compound  symmetry  system  functional  IP [eV]
Rb2SrSn2Se4  C2/m  (100) surface, 7.9 Å film  TM  4.7